Simulation summary

At the r2SCAN0 level, GaAlBiAs (I2₁2₁2₁) (remark: doubtful: it includes the strain energy of another functional's geometry) shows an energy of mixing from GaAlBi2 and GaAlAs2 in the P-4m2 structure of 35.50 meV/atom.